Computed values

## CuInSO (C2/m)
DFT-HSE06 results
energy of formation: -0.82 eV per atom

## chalcopyrite ZnSiN$_{2}$
TPSS results
energy of formation: -0.82 eV per atom

## tetragonal K$_{2}$SrSiO$_{4}$ (I$\bar{4}$2m)
DFT (LDA) results
remark: doubtful: it includes the strain energy of another functional's geometry
energy of formation: -2.62 eV per atom

## rhombohedral Y$_{2}$PdZnO$_{6}$ (R$\bar{3}$)
WC results
energy of formation: -2.22 eV per atom

## trigonal ZnCd$_{5}$Se$_{2}$Te$_{4}$ (P3m1)
AM05 results
remark: doubtful: it includes the strain energy of another functional's geometry
energy of formation: -0.45 eV per atom

## cubic TiOs$_{2}$Pb (Fm$\bar{3}$m)
PET-MAD-S 1.6 (machine-learned potential) results
energy of formation: 0.13 eV per atom

## rhombohedral Fr$_{2}$BaPbF$_{6}$ (R3)
PET-MAD-S 1.6 (machine-learned potential) results
energy of formation: -3.15 eV per atom

## TiNbCN (P21/m)
DFT (LDA) results
remark: doubtful: it includes the strain energy of another functional's geometry
energy of formation: -1.32 eV per atom

## MgZr2Rh3 (P4/mmm)
optB88-vdW results
remark: doubtful: it includes the strain energy of another functional's geometry
energy of formation: -0.81 eV per atom

## In3GaN2SbAs (Cm)
r²SCAN+SOC results
energy of formation: -0.06 eV per atom

## orthorhombic Hf$_{2}$Mo (Cmcm)
MACE-MPA-0 (machine-learned potential) results
energy of formation: -0.03 eV per atom

## orthorhombic InGa$_{2}$As$_{3}$ (Pmm2)
WC results
remark: doubtful: it includes the strain energy of another functional's geometry
energy of formation: -0.26 eV per atom

## tetragonal NiPt$_{5}$Fe$_{2}$ (I4/mmm)
DFT-r2SCAN results
energy of formation: -0.29 eV per atom

## MgCd3SeTe3 (P3m1)
DFT (LDA) results
energy of formation: -0.42 eV per atom

## TiGeTe4 (P21212)
r²SCAN+SOC results
remark: doubtful: it includes the strain energy of another functional's geometry
energy of formation: -0.29 eV per atom

## Ta2NbSi2 (P4/mbm)
r²SCAN+D3(BJ) results
energy of formation: -0.66 eV per atom

## tetragonal GaAl$_{4}$N$_{2}$As$_{3}$ (I$\bar{4}$m2)
TM results
energy of formation: -0.47 eV per atom

## rhombohedral AgRhSe$_{2}$ (R$\bar{3}$m)
DFT-PBEsol results
energy of formation: -0.18 eV per atom

## HgZn4SSe4 (R3m)
SOGGA results
energy of formation: -0.53 eV per atom

## tetragonal Sr$_{2}$AuSb (P4/mmm)
PET-OMAD-S (machine-learned potential) results
energy of formation: -0.84 eV per atom

## hexagonal Sc$_{3}$Os$_{3}$Ge$_{2}$Si (P$\bar{6}$2m)
MACE-MPA-0 (machine-learned potential) results
energy of formation: -0.76 eV per atom

## tetragonal Cd$_{5}$SSe$_{2}$Te$_{2}$ (I4mm)
SCAN results
remark: doubtful: it includes the strain energy of another functional's geometry
energy of formation: -0.46 eV per atom

## ScHfIrPd (F-43m)
DFT-r2SCAN results
energy of formation: -0.96 eV per atom

## Ge5C3 (I-42m)
PET-OMat-S+D3(BJ) (machine-learned potential) results
energy of formation: 0.47 eV per atom